DFT results

Calculations on Va_Ti⁰ (5-fold site) in titanium(IV) oxide(B) in #12 (36-atom cell, O-rich) with MACE-MPA-0+D3(BJ) (machine-learned potential) yield a formation energy of 2.40 eV.

Calculations on a slab cut parallel to the (110) plane of AlAs (aluminium arsenide) (about 14 Å thick, with N for the outermost As) with GGA-PBE yield a work function of 4.71 eV.

With r²SCAN, we obtain for Zn substituting for Si (next to 4 Si and 4 Zr) in ZrSi2 in Cmcm (under +1.2% of biaxial strain in the (001) plane, 1 in 20) (remark: doubtful: it includes the strain energy of another functional's geometry) a substitution energy of 0.24 eV.

Calculations on Va_Te⁰ (site 3 of 6) in a sheet of BiSb₃Te₆ (20-atom cell) with PBE+D3 yield a work function of 4.21 eV.